Calculated properties

harmonic transition-state theory on rev-vdW-DF2 gives the reaction MoH2(EtCp)2* → MoH2(cyclo[C(CHCH3)CHCHCHCH])(EtCp)* + H* on Mo(110) precovered with 9.1 O per nm² (slab cell with a surface area of 1.75 nm²) (remark: this method missed its lab check on clean surfaces' barriers; may be too fast, as any rise to the separated fragments isn't counted) a log10 of the reaction probability per collision from the gas (300 °C, if the layer doesn't block it) of 0.0.

harmonic transition-state theory on optB88-vdW//rev-vdW-DF2 gives the reaction HCOOH* → CHOH* + O* on Rh(111) precovered with 3.0 PF3 per nm² (1.01 nm² cell) (remark: the same calculation in rev-vdW-DF2 missed its lab check on clean surfaces' barriers; the barrier may be too high, as the path starts above the reactants' lowest state; any barrier to entering the layer is left out) a log10 of the reaction probability per collision from the gas (300 °C, if the layer doesn't block it) of -6.0.